Formula & Symmetry & Case & Method & Remark & Electron effective mass [m0] & lab value \\
\hline
zirconium germanate (ZrGeO$_4$) & P4/nbm & - & LDA & - & 1.05 & - \\
rubidium silver sulfide RbAgS & P4/nmm & cell parameters taken from RbNaS & RPBE & - & 0.21 & - \\
lead bromide (PbBr$_2$) & - & sheet & PBEsol & - & 0.32 & - \\
ordered Ge$_{1.5}$Si$_{1.5}$N$_4$ & R3 & - & PBE & - & 0.34 & - \\
vacancy-ordered double perovskite Cs2SnCl6 & Fm-3m & -1.2% biaxial strain in the (001) plane & r2SCAN & - & 0.60 & - \\
sodium silver palladium hydride NaAgPdH$_4$ & P4/nmm & - & PBE & - & 0.35 & - \\
magnesium zinc hafnium oxide MgZnHf$_2$O$_6$ & R3 & - & LDA & doubtful & 1.54 & - \\
ferroelectric lithium tantalate & R3c & uniaxial [11-20] strain of -0.5% & LDA & doubtful & 0.92 & - \\
InAlO3 & R3m & - & r2SCAN & - & 0.28 & - \\
magnesium chloride (MgCl$_2$) & P4$_2$/mnm & (001) plane strained biaxially by +1% & PBE & - & 0.38 & - \\
MgZnSiO$_4$ & C2/m & uniaxial [010] strain of -1% & GLLB-SC & - & 0.43 & - \\
double perovskite Cs2AgInBr6 & Fm-3m & - & PBE & doubtful: the gap is so narrow that the bands may be inverted & 0.17 & - \\
ordered WS$_{0.75}$Se$_{1.25}$ & P3m1 & uniaxial [0001] strain of +0.75% & LDA & - & 0.36 & - \\
strontium calcium tin oxide SrCaSn$_2$O$_6$ & Imm2 & - & TASK & - & 0.38 & - \\
Ca$_2$SiCO$_6$ & R32 & - & r2SCAN+D3(BJ) & - & 0.71 & - \\
MgInSe2I & P2/m & - & PBE+D3(BJ) & - & 0.14 & - \\
MgCd2ZnS4 & R3m & - & LDA & - & 0.15 & - \\
beta-Si3N4 & P63/m & -1.6% uniaxial strain along [0001] & PBE & doubtful & 0.87 & Si3N4 (amorphous): electron mass 0.5 m_e (film, approximate value) \\
hafnium zirconium titanium oxide Hf$_2$ZrTiO$_8$ & Cm & - & GLLB-SC & - & 1.62 & - \\
Ba3SrTa2O9 & P-3m1 & - & PBEsol & - & 0.73 & - \\
GeSi$_{11}$ & Cm & (001) plane strained biaxially by +1.2% & PBEsol & - & 0.27 & - \\
yttrium scandium aluminum nitride YScAlN$_3$ & P3m1 & - & PW91 & - & 0.29 & - \\
lithium tantalum niobium oxide Li$_2$TaNbO$_6$ & R-3 & uniaxial [0001] strain of -3.6% & LDA & - & 0.60 & - \\
Pb2ZrTiO6 & P4/mmm & started as P4/mmm & PBE & doubtful & 0.28 & - \\
B$_2$NP & Pmm2 & - & PBE+D3(BJ) & - & 0.56 & - \\
SrHfO3 & Imma & +3% biaxial strain in the (001) plane & WC & - & 0.54 & - \\
barium zirconium tin oxide Ba$_2$ZrSnO$_6$ & P4/mmm & - & PBE & - & 0.30 & - \\
ordered SnS$_{0.5}$Se$_{1.5}$ & P-3m1 & (0001) plane strained biaxially by -0.5% & PBE+D3(BJ) & - & 0.29 & - \\
hafnium silicate (HfSiO$_4$) & Cmmm & - & PBE & - & 0.51 & - \\
Bi2Ga2Al2Se9 & Pbam & - & PBEsol & - & 0.14 & - \\
Al6AsSb5 & Cm & - & PBE+D3 & - & 0.12 & - \\
calcium aluminum hafnium oxide CaAl$_2$HfO$_6$ & R32 & - & PBE & - & 0.71 & - \\